Calculated properties

adsorbed HBr on clean RuAl(110), coverage 1.00 × 10¹⁴ cm⁻², molecular state
functional: vdW-DF2
remark: at best metastable, as a reacted form is lower in r2SCAN+rVV10
shortest bond from adsorbate Br to surface Ru: 2.95 Å